Calculated properties

According to HSE06, a carbon–carbon defect pair (C_{O}–C_{O}) in monoclinic hafnia in P2_1/c, no. 14 (lowest formation energy configuration for each q) (remark: not checked against measurements) has a defect relaxation volume for q = 0 of 8.0 Å^3, a formation energy sensitivity to equibiaxial tensile strain in the (001) plane for the defect with charge 0, ∂E_form/∂ε of -44 meV/% and a formation energy change per unit tensile strain under [100] uniaxial stress, defect charge 0 of 23 meV/%.
At the harmonic transition-state theory on optB88-vdW//rev-vdW-DF2 level, the reaction Al(CH3)3Cl* → Al(CH3)2Cl* + CH3* on Al/Ir-terminated IrAl(110) (remark: the same calculation in rev-vdW-DF2 missed its lab check on barriers) shows a lg(k_fwd/s⁻¹) at 200 °C of 12.1, a lg(k_fwd/s⁻¹) at 300 °C of 12.2, a lg(k_fwd/s⁻¹) at 400 °C of 12.3 and a log10(k_rev/s⁻¹) at 300 °C, per site at unit coverages of 2.7.